alpha-GeTe [R3m], Fe substituting for Ge, 6.25% Fe / DFT-r2SCAN / net spin moment of the cell: 4 μB / largest spin moment on one atom: 3.426 μB
BiInSe$_2$ (10-10) surface [R-3m], film thickness 3.7 Å / DFT-PBEsol / work function: 4.73 eV
Rb$_2$HOBr (010) surface [P2$_1$/m], film thickness 6.6 Å / DFT-PBEsol / surface energy: 0.23 J/m2
PbThRb$_2$S$_4$ [P2/m], Pb-site Sn (Sn$_{\mathrm{Pb}}$), sublattice concentration 1/4 / DFT-HSE06 / substitution energy: 0.50 eV
NiPt$_2$W (100) surface [I4/mmm], film thickness 3.8 Å / DFT-HSE06 / theoretical band gap: 0.00 eV
Li3OsO4 [C2/m], (010) surface, 4.3 Å film / N12 (remark: not the ground state; doubtful: it includes the strain energy of another functional's geometry) / surface energy: 1.40 J/m2
La$_2$MgCa [P4/mmm], Ca-site Ta (Ta$_{\mathrm{Ca}}$), sublattice concentration 1/8 / DFT-r2SCAN / substitution energy: 2.33 eV
Pb2Ti4O9F2 [C2/m] / DFT-r2SCAN / mean distance from F to its 4 nearest neighbours: 2.463 Å